{"formula": "aqueous-phase conversion of [Au(C₂H₉N₂)(OH)]⁺ to [Au(C₂H₈N₂)(OH)] with release of H⁺", "case": "ligand, in any protonation state: ethylenediamine", "xc": "LC-ωPBE-D3(BJ)/SMD//B3LYP-D4 with no outer waters and a literature proton hydration energy", "remark": "the same calculation in ωB97M-V/SMD missed its lab check; the method's mean absolute error on like measurements is 4.1 log units", "−log Ka at 25 °C": 9.1}
{"formula": "equilibrium [Ce(C₂O₄)₂(H₂O)₄]⁻(aq) + H₂O ⇌ [Ce(C₂O₄)₂(OH)(H₂O)₄]²⁻(aq) + H⁺(aq)", "case": "ligand, in any protonation state: oxalate", "xc": "PBE0-D3(BJ)/SMD//B3LYP-D4 with 12 explicit outer waters", "remark": "the same calculation in ωB97M-V/SMD missed its lab check; the method's mean absolute error on like measurements is 2.2 log units", "−log Ka at 25 °C": 11.8}
{"formula": "aqueous-phase deprotonation step [Hg(C₂O₄)(H₂O)₃] → [Hg(C₂O₄)(OH)(H₂O)]⁻ + H₂O + H⁺", "case": "ligand, in any protonation state: oxalate", "xc": "PBE0-D3(BJ)/SMD//B3LYP-D4 with no outer waters and a literature proton hydration energy", "remark": "the same calculation in ωB97M-V/SMD missed its lab check; the method's mean absolute error on like measurements is 4.1 log units", "−log Ka at 25 °C": 0.8}
{"formula": "aqueous-phase conversion of [ScF₂(H₂O)₄]⁺ to [ScF₂(OH)(H₂O)₃] with release of H⁺", "xc": "PBE0-D3(BJ)/SMD//B3LYP-D4 with 12 explicit outer waters", "remark": "the same calculation in ωB97M-V/SMD missed its lab check; the method's mean absolute error on like measurements is 2.2 log units", "−log Ka at 25 °C": 10.1}